Calculated properties

monoclinic HfO2 (P21/c), In on Hf's site next to a vacancy of O / hybrid DFT (HSE06) / metastable (+/0) charge transition level above the VBM: 3.78 eV / metastable (+/0) charge transition level below the CBM: 1.91 eV / metastable (0/-) charge transition level above the VBM: 3.26 eV / metastable (0/-) charge transition level below the CBM: 2.43 eV